DFT-HSE06 gives the (1-21) face of Rb4CuSi2O7 (space group P-1) (terminated by O (out of SiO), with Si (out of SiO) and RbO beneath, from the bulk band edges) an E_vac − E_CBM of 1.08 eV.

DFT-r2SCAN predicts that the (100) face of PZT 40/60 (space group Pmm2) (Zr2Ti3O10-terminated, with Pb5O5 beneath, from the bulk band edges) has an E_vac − E_CBM of 3.13 eV.

DFT-r2SCAN gives the (10-10) face of potassium niobium sulfide (KNbS2) (space group P63/mmc) (terminated by a half-occupied layer of KNb, with S beneath, from the bulk band edges) an E_vac − E_CBM of 1.60 eV.

DFT-r2SCAN predicts that the (100) face of strontium platinum iridium oxide (Sr2PtIrO6) (space group C2/m) (Sr-terminated, with O beneath, from the bulk band edges) has an E_vac − E_CBM of 1.58 eV.